[PW91] monoclinic hafnium titanate (HfTiO₄) (P2₁), (100) slab, 14.6 Å film: IP = 7.34 eV
[PBE+D3(BJ)] trigonal In₂SeS (P3̄m1), 2D sheet, 3 layers: cleavage energy = 0.31 J/m2
[SCAN] monoclinic In₂Ga₂AlAs₅ (Cm), (010) slab, 8.2 Å film: EA = 3.97 eV
[DFT (PBE)] L12 Ag₃In, neutral indium vacancy, 32-atom cell, In-rich (remark: doubtful: it includes the strain energy of another functional's geometry): formation energy = 0.41 eV
[SevenNet-0+D3(BJ) (machine-learned potential)] trigonal GaAlSb₂ (P3m1), (112̄0) slab, 6.5 Å film: surface formation energy = 0.55 J/m2
[WC] orthorhombic InGaP₂ (Pmn2₁), neutral antisite phosphorus on the indium sublattice, under -2.25% of biaxial strain in the (001) plane, 32-atom cell, from the pure elements (remark: doubtful: it includes the strain energy of another functional's geometry): formation energy = 2.13 eV
[DFT (PBE)] monoclinic IrCoGeSi (P2₁), (001) slab, 14.3 Å film: WF = 4.84 eV
[DFT (r2SCAN)] K2S (Fm-3m), (111) surface, 4.2 Å film: IP = 3.24 eV